Calculated properties

- Mn₂Ni [Immm, orthorhombic]: r2SCAN meta-GGA net magnetic moment μ 0.0 Bohr magnetons per atom
- N₂OTi₂ [Iba2, orthorhombic]: r2SCANh net magnetic moment μ 0.0 Bohr magnetons per atom
- F₅Fe₂ [C2/c, monoclinic]: r2SCAN+U net magnetic moment μ 0.0 Bohr magnetons per atom
- S₂Ta₃ [I4/mmm, tetragonal]: r2SCAN meta-GGA net magnetic moment μ 0.0 Bohr magnetons per atom
- Al₂FeO₉Rh₃ [P6₃/mmc, hexagonal]: r2SCAN+U (remark: the magnetic order is undecided) net magnetic moment μ 0.0 Bohr magnetons per atom
- monoclinic CLi₂O₃: HSE06 hybrid DFT net magnetic moment μ 0.0 Bohr magnetons per atom
- MoSe₅TiV [Pmn2₁, orthorhombic]: r2SCAN+rVV10 net magnetic moment μ 0.0 Bohr magnetons per atom
- Cr₂Mo₂Te₅ [P6₃/mmc, hexagonal]: r2SCAN+rVV10 (remark: the magnetic order is undecided) net magnetic moment μ 0.7 Bohr magnetons per atom